Calculations on a sheet of InSbTe3 with PBE0@PBE (remark: doubtful) yield an ionization potential of 5.7 eV.